Simulation summary

| crystal | method | maximum principal-axis Born charge Z* for Mo [e] |
|---|---|---|
| trirutile Cr2MoO6 | derived from Berry phases for the Born charges (r²SCAN+U) | 9.28 |